formula, symmetry, case, theory, remark, ²⁹Si HFC A_xx (principal value of smallest magnitude) [MHz], ²⁹Si A-tensor principal component of second-largest magnitude [MHz], ²⁹Si HF tensor principal value A_ii (largest in magnitude) [MHz]
Si-I, -, "nearest-neighbor Pt_{Si}–In_{Si} pair, charge 0, spin 1/2, about Cs symmetry, nucleus: Si with 3 Si at 2.32 to 2.34 Å and 1 In at 2.54 Å, 6.22 Å from the atom with the most spin", hybrid DFT (HSE06), the isotropic part lacks core polarization, -14.4, -14.4, -35.0
4H-CSi, "P63mc, No. 186", "nearest-neighbor S_{C}–N_{C} pair, 4H polytype, charge 0, spin 1/2, on the hexagonal site of C and the quasi-cubic site of C, about Cs symmetry, nucleus: Si with 4 C at 1.88 to 1.90 Å, 2.75 Å from the atom with the most spin, mean of 2 alike", hybrid DFT (HSE06), probably depends on the cell's size; the isotropic part lacks core polarization, -8.25, -8.58, -14.3